Computed values

formula & case & method & remark & IR band intensity per simulation cell (electric field along the surface normal) [km/mol] \\
\hline
α-cristobalite SiO2(101) with 4.9 single silanols per nm² & band of the antisymmetric deformation of CH3 bonded to N (2 modes per cell) at the reacting site after the step O-HfCl3* + MeNH2 → O-HfCl2(NHMe)* + HCl (earlier: HfCl4 binds at O-H and loses Cl as HCl), 1.6 nm² cell & r²SCAN+rVV10 & not checked against measurements; the product may have lower forms & 6.9 \\